Calculated properties

hexagonal InS in P6̄m2, ultrathin sheet, 4-layer by PBE0@PBE => valence band maximum below the vacuum level 6.62 eV
rhombohedral ordered Hf₀.₂Ti₀.₈N in R3̄m, S replacing N (site 3 of 3), 20% S substitution by r²SCAN+D3(BJ)-ATM => DOS near E_F (about ±0.4 eV) 0.478 states/eV per atom